Simulation summary

compound & symmetry & method & result \\
\hline
Cd4SeSPo2 & Ama2 & DFT-PBEsol & formation energy from the elements -0.36 eV per atom \\
IrAgNi2Al4 & I4mm & DFT-HSE06 & V/N 13.4 Å³ per atom \\